Q: What does rev-vdW-DF2 give for substitutional Zn at a site 4.4 Å below the Mo(110) surface?
A: The height of Zn above the clean surface's top atoms is -4.40 Å, the displacement of Zn from the lattice site is 0.03 Å, the distance from Zn to the nearest Mo is 2.74 Å, the Bader charge of Zn is -0.13 e and the largest displacement of a host atom is 0.06 Å.

Task: estimate the PBE0-D3(BJ)//ωB97X-D3(BJ) result for I⁻ formation from gaseous RhI(CO)₃ by electron-induced ion-pair dissociation, leaving Rh(CO)₃⁺ (remark: not checked against measurements).
Answer: thermochemical threshold energy at 0 K 7.27 eV

Task: estimate the r2SCAN+rVV10 result for wurtzite-type GaN with erbium substituted on 25% of the cation sites (0 GPa, Ga₃₆Er₁₂N₄₈ quasirandom supercell, single configuration) (remark: not checked against measurements).
Answer: longitudinal sound speed along c at open circuit 6.23 km/s

Q: What does r2SCAN+rVV10 give for the etch step (*N)2(*NH)Si(CF3) + HCl(g) → (*N)2(*NH)SiCl + CHF3(g) (HCl replacing CF3) on β-Si3N4(0001) with 6.0 NH2 and 6.0 NH per nm² (1.50 nm² cell)?
A: The highest occupied level of the slab (after the step, with any gaseous product gone, relative to vacuum) is -4.51 eV, the lowest unoccupied level of the slab (after the step, with any gaseous product gone, relative to vacuum) is -0.60 eV and the change in the cell's outward dipole (after the step, with any gaseous product gone, from the surface before the step) is 0.10 e Å.

Q: What does TASK on r2SCAN geometries give for 4.5×10²⁰ cm⁻³ As-doped SiC (polytype 3C, F-43m, C-site dopant fraction 0.926%) (periodic neutral impurities, r2SCAN lattice of the undoped host, spin-orbit coupling neglected) (remark: not checked against measurements)?
A: The number of free electrons per dopant is 1.

Q: What does HSE06-D3(BJ)//r2SCAN+rVV10 give for the reaction O-H* + Hf(MeCp)2Me(OMe) → O-Hf(MeCp)2(OMe)* + CH4 (Hf(MeCp)2Me(OMe) = methoxo(methyl)bis(methylcyclopentadienyl)hafnium) at a full inhibitor layer of acetic acid (bound by AcOH + OH* → C2H3O2* + H2O; 3.4 per nm²) on a-SiO₂ with a surface OH coverage of 4.1 per nm² (slab cell with a surface area of 1.45 nm²) (remark: not checked against measurements; one patch of a glass that a learned potential made; the slab has a lower form)?
A: The transition-state energy (relative to the separated reactants) is 1.01 eV, the activation barrier (from the adsorbed state) is 1.92 eV and the shift of the transition-state energy by the inhibitor (inhibited less uninhibited surface, each at its best site) is 1.81 eV.

Task: estimate the DFT-r2SCAN result for Oᵢ migration in trigonal Ni₂Al₃ [P3̄m1] (rate-limiting transition state for 3D diffusion, O with 3 Al and 2 Ni neighbors).
Answer: Bader charge of O -1.58 e and Bader volume of O 10.6 Å³

Q: What does binary-encounter-Bethe (BEB) theory on Hartree-Fock orbitals with an ωB97M-V threshold give for gaseous CoOI (name: iodooxocobalt) (remark: not checked against measurements; its ionization threshold is unsure; Hartree-Fock's electronic state may differ from DFT's)?
A: The electron-impact ionization rate coefficient (Maxwellian electrons, kT = 2 eV) is 4.4e-16 m³/s, the electron-impact ionization rate coefficient (Maxwellian electrons, kT = 3 eV) is 3.1e-15 m³/s, the electron-impact ionization rate coefficient (Maxwellian electrons, kT = 5 eV) is 1.7e-14 m³/s and the electron-impact ionization rate coefficient (Maxwellian electrons, kT = 10 eV) is 7.6e-14 m³/s.